Computed values

crystal	symmetry	system	functional	remark	result
tetragonal Ga4AlSb5	I-4m2	-	PET-OMAD-S (machine-learned potential)	without LO-TO splitting	maximum zone-center phonon frequency (no LO-TO splitting) 327 cm^-1
tetragonal BeAl2Te4	I-4	neutral Vac_{Al} (site 2 of 2), 35-atom cell	DSH	-	net μ_spin per cell 1 Bohr magnetons; maximum atom-resolved spin moment 0.173 Bohr magnetons
Zn3CoF8	C2/m	-	PBEsol	-	cell volume per atom 11.5 Å3/atom
cubic Ta4CuTe4Se4	F-43m	-	optB86b-vdW	-	density of states N(E) averaged over approximately EF ± 0.4 eV 0.702 states/eV per atom
HgZn3S4	Pm	-	r²SCAN+D3(BJ)+SOC	-	theoretical maximum bandgap in the neighbourhood of the Fermi energy 1.555 eV; theoretical energy gap between occupied and unoccupied states 1.555 eV
tetragonal MoNi2Si2(100) surface	P4/mbm	6.7 Å film	HISS	doubtful: it includes the strain energy of another functional's geometry	E_surf 2.73 J/m2
Ga2TeS	-	ultrathin sheet	HSE06	-	CBM depth below vacuum 3.91 eV
trigonal BaLa2Se3(10-10) surface	P-3m1	3.8 Å film	r2SCAN	-	work function φ 3.00 eV
YGaI4	C2/m	sheet, 3 layers	r²SCAN+rVV10	-	cleavage energy 0.19 J/m2
Au2GaSn2	Cmc21	(110) surface, 8.1 Å film	MS-B86bl	-	density of states N(E) averaged over approximately EF ± 0.2 eV 0.385 states/eV per atom
Al7P2As5	Cm	neutral As vacancy (site 3 of 5), 42-atom cell	DD-RSH-CAM	-	theoretical maximum bandgap in the neighbourhood of the Fermi energy 0.809 eV; theoretical energy gap between occupied and unoccupied states 0.573 eV; net μ_spin per cell 1 Bohr magnetons; maximum atom-resolved spin moment 0.067 Bohr magnetons
TeBr4	P-1	neutral Li interstitial, 30-atom cell, Br-rich	rVV10	-	E_form -2.09 eV